Simulation summary

formula  symmetry  system  theory  remark  result  measured
NaHF2  R-3m, rhombohedral  under uniaxial strain of -3.6% in the [0001] direction, other dimensions fixed  r²SCAN  -  energy relative to the unstrained cell 6.086 meV/atom; uniaxial stress, positive in tension -4.397 GPa  -
diamond cubic Si  -  -  GFN1-xTB (tight binding)  -  Vickers hardness (empirical estimate) 7.068 GPa; longitudinal speed of sound in a polycrystal 8.307 km/s; transverse speed of sound in a polycrystal 4.697 km/s; elastic Debye temperature 555.2 K  Knoop hardness = 1150 kgf/mm² (cubic, 298 K), longitudinal speed of sound = 9.1 km/s, transverse speed of sound = 5.34 km/s, Debye temperature = 645 K (diamond, 300 K)
NbZr2TiO8  C222, orthorhombic  -  GGA-PBE  doubtful: it includes the strain energy of another functional's geometry  energy of formation -3.1 eV per atom  -
CoAl  Pmm2, orthorhombic  uniaxial [001] strain of -1.5%  EAM (force field)  doubtful: it relaxed to a cell whose proportions differ from the given one's by over 8%  volume 12 Å³ per atom  -
Co2NiCu  R3m, rhombohedral  -  LDA  -  calculated band gap 0.0 eV  -
MoCr2Sn6  C222  -  SevenNet-l3i5 (machine-learned potential)  without LO-TO splitting  top optical phonon 166 cm⁻¹  -
fcc Ni  -  -  r²SCAN  -  bulk modulus 218 GPa  bulk modulus = 186 GPa (isothermal)
MgZnO2  P3m1, trigonal  -  revPBE+D3  -  volume 12 Å³ per atom  -
Cd2Mg2S3Se  Pmm2  -  LDA  -  mean electron mass 0.17 electron masses  -
Zr4TiN5  R-3m, rhombohedral  -  SevenNet-l3i5 (machine-learned potential)  -  volume 12 Å³ per atom  -
Zr3TiS5Se3  P3m1  -  rVV10  doubtful: the gap is so narrow that the bands may be inverted  hole mass (harmonic mean over directions) 0.186 m_e  -
Mg3Mn2O7  Cmc21, orthorhombic  -  PBE+U  -  volume 10 Å³ per atom  -
Cd2SeTe  P4/mmm, tetragonal  -  r²SCAN  -  density 6.957 g/cm³; mean distance to the nearest neighbour 2.952 Å; lattice constant a 4.174 Å; lattice constant c 5.910 Å; mean distance from the Cd site to its 6 nearest neighbours 2.953 Å  -
Al2PAs  R3m, rhombohedral  constrained to the Ga2PAs lattice  GGA-PBE  -  lowest optical phonon at the zone centre (negative if imaginary) 93.47 cm⁻¹  -
Mo3P  I-42m, tetragonal  uniaxial [001] strain of -2.25%  GGA-PBE  doubtful: it includes the strain energy of another functional's geometry  energy relative to the unstrained cell 15.05 meV/atom  -
PtGeSeTe  P4/mmm, tetragonal  -  r²SCAN  -  energy of formation -0.1 eV per atom  -